[r2SCAN+rVV10] bare Cu(111) slab, reaction HfCl4 → HfCl3* + Cl* at a full inhibitor layer of isopropanol (bound by iPrOH → C3H7O* + ½ H2; 3.4 per nm²), less one molecule per cell,, 1.48 nm² periodic slab model: reacting Hf-Cl distance at the transition state = 3.46 angstrom, reacting Cl-Cu distance at the transition state = 2.34 angstrom
[r2SCAN+rVV10] bare Ru(0001), reaction HfCl4 → HfCl3* + Cl* at a full inhibitor layer of butylsilane (bound by SiH3(nBu) → SiC4H10* + H2; 6.3 per nm²), less one molecule per cell,, 1.57 nm² cell (remark: the inhibitors move aside, over an unknown barrier; the reference layer relaxed to a lower form): reacting Hf-Cl distance at the transition state = 3.35 angstrom, reacting Hf-Ru distance at the transition state = 2.51 angstrom, reacting Cl-Ru distance at the transition state = 2.92 angstrom
[r2SCAN+rVV10] clean distorted cubic-phase TaN(100), reaction HfCl4 → HfCl3* + Cl* at a full inhibitor layer of acetic acid (bound by AcOH → C2H3O2* + ½ H2; 5.2 per nm²), 1.54 nm² periodic slab model (remark: the ideal slab's distortion is peculiar to this cell): reacting Hf-Cl distance at the transition state = 3.25 angstrom, reacting Hf-Ta distance at the transition state = 3.61 angstrom, reacting Cl-Ta distance at the transition state = 2.45 angstrom
[r2SCAN+rVV10] bare Pt(111), reaction HfCl4 → HfCl3* + Cl* at a full inhibitor layer of pyridine (bound by pyridine → C5H4N* + ½ H2; 4.2 per nm²), less one molecule per cell,, 1.67 nm² cell (remark: the inhibitors move aside, over an unknown barrier): reacting Hf-Cl distance at the transition state = 3.17 angstrom, reacting Cl-Pt distance at the transition state = 2.49 angstrom